Simulation summary

In3P2As (Cm), Cm order with 44% unlike pairs
functional: DFT-PBEsol
calculated band-gap energy: 0.24 eV

Al2NP (P3m1), under +2.25% shear between [0001] and [1-100]
functional: WC
calculated band-gap energy: 0.00 eV